Computed values

- CdAlSiN3 [No. 4], +1.5% isotropic strain within the (100) plane: r2SCAN volume per atom 11.6 Å^3/atom
- ordered Si0.75Ge0.25O2 [No. 1]: DD-r2SCANH calculated energy band gap 9.87 eV
- ordered ScNbSn0.75Ge0.25 [No. 107]: PBEsol+DMFT largest lasting magnetic moment of any d shell in the paramagnetic regime 0.080 Bohr magnetons, instantaneous d-shell moment (maximum over sites) 1.737 Bohr magnetons, quasiparticle mass enhancement factor m*/mb 1.040
- TaNS [No. 12]: HSE06 crystallographic density Dx 6.215 g/cc, average nearest-neighbor distance 2.052 Å, unit-cell edge length a 12.77 Å, lattice parameter b 3.875 Å, lattice constant c 9.832 Å, lattice parameter β (conventional cell) 94.15 °
- BiGaSO6 [P312]: PET-OMat-S (machine-learned potential) volume per atom 11.6 Å^3/atom
- In5N2P2Sb [No. 160]: PET-OMat-S (machine-learned potential) lowest ω_opt(Γ) (< 0 if imaginary) 26.70 cm^-1
- VCo [No. 65]: HSE06 volume per atom 11.2 Å^3/atom
- Ca2Pb3O8 [No. 12], P = 10 GPa: PBEsol lowest ω_opt(Γ) (< 0 if imaginary) 66.29 cm^-1, ⟨ε∞⟩ 4.582, long-wavelength index of refraction (isotropic average) 2.141
- MnCo2Al3 [No. 123]: SOGGA lowest ω_opt(Γ) (< 0 if imaginary) 172.1 cm^-1
- ordered In0.5Ga0.5Y2Sb3 [No. 8]: PBEsol E_form -0.50 eV atom⁻¹
- SiO2 [P21], at 4 GPa: HSE06 calculated energy band gap 7.70 eV [experiment: SiO2 (amorphous, fused silica) at ambient pressure: band gap = 9.0 eV (298 K)]
- RbZnP [No. 194]: PBEsol electron band mass 0.14 m₀